First-principles data

| formula | symmetry | functional | remark | ΔE_f [eV/atom] |
|---|---|---|---|---|
| Cs₂Mn₂Ge₂O₇ | P3̄1m, no. 162 | PBE+U | - | -2.0 |
| Zr₂Si₄C₃Ge₃ | P3m1, no. 156 | PET-OMat-S (machine-learned potential) | doubtful: it includes the strain energy of another functional's geometry | 0.1 |
| Cd2SSe | Pmc21 | DFT-PBEsol | - | -0.6 |
| Cu2NI | C2 | DFT-PBEsol | doubtful | 0.3 |
| Ir2Ni6GeSi7 | Pm | DFT-r2SCAN | - | -0.5 |
| V₃ReS₄Se₄ | P6̄m2, no. 187 | r2SCAN+rVV10 | doubtful: it includes the strain energy of another functional's geometry | -0.8 |
| AuZr₂ | I4/mmm, no. 139 | rev-vdW-DF2 | doubtful: it includes the strain energy of another functional's geometry | -0.4 |
| NaZn₂Al₂ | I4/mmm, no. 139 | PET-OMat-S (machine-learned potential) | - | 0.1 |